Q: What does AFQMC on cohesion (against r²SCAN) give for Al2 C1 N1 O1 Sc1 in R3m?
A: The AFQMC correction to E_coh is -0.04 eV/atom.

Task: estimate the AFQMC on cohesion (against r²SCAN) result for Ca1 Mg2 N2 in P-3m1.
Answer: AFQMC correction to E_coh -0.11 eV/atom